Computed values

Compound  Space group  System  Method  Result
ScZr3Ru4(10-10) surface  R-3m, #166  6.6 Å film  HSE06 hybrid DFT  work function 3.41 eV
ScCrO4(110) surface  I41/amd, #141  7.2 Å film  HSE06 hybrid DFT  magnetic moment 0.17 μB per atom